First-principles data

SeO<sub>2</sub> (Pbca)
functional: r²SCAN+rVV10
crystal density: 4.38 g/cm³
ΔE vs. competing phases: 48 meV per atom
cohesive energy (E<sub>coh</sub>): 3.50 eV atom⁻¹
expt.: SeO2 (downeyite, P42/mbc): density = 4.161 g/cm³ (X-ray)

Mg<sub>4</sub>Ta<sub>6</sub>Mo<sub>6</sub>InGeC<sub>9</sub> (C2/m)
functional: r²SCAN
crystal density: 9.17 g/cm³
cohesive energy (E<sub>coh</sub>): 6.42 eV atom⁻¹
DOS at E<sub>F</sub>: 0.30 per eV per atom

Ba<sub>3</sub>IrC (Pmmm)
functional: r²SCAN
crystal density: 5.21 g/cm³
ΔE vs. competing phases: 48 meV per atom
cohesive energy (E<sub>coh</sub>): 4.33 eV atom⁻¹
DOS at E<sub>F</sub>: 0.60 per eV per atom

Mg<sub>2</sub>Al<sub>4</sub>C<sub>4</sub>H (P3m1), no spin
functional: r²SCAN
crystal density: 2.85 g/cm³
cohesive energy (E<sub>coh</sub>): 4.65 eV atom⁻¹

Ba<sub>2</sub>RuO<sub>6</sub> (Fm-3m)
functional: r²SCAN
crystal density: 5.78 g/cm³
ΔE vs. competing phases: 127 meV per atom
cohesive energy (E<sub>coh</sub>): 4.85 eV atom⁻¹

Cs<sub>3</sub>Sc<sub>8</sub>S<sub>12</sub> (P2/m)
functional: r²SCAN
crystal density: 3.46 g/cm³
cohesive energy (E<sub>coh</sub>): 5.09 eV atom⁻¹
DOS at E<sub>F</sub>: 0.296 per eV per atom

Mo41C38 (Imm2)
functional: PBEsol
crystal density: 8.90 g/cm³
ΔE vs. competing phases: 40 meV per atom
DOS at E<sub>F</sub>: 0.24 per eV per atom

Pd2O3 (Cmmm)
functional: r²SCAN
crystal density: 7.50 g/cm³
cohesive energy (E<sub>coh</sub>): 3.76 eV atom⁻¹
DOS at E<sub>F</sub>: 0.188 per eV per atom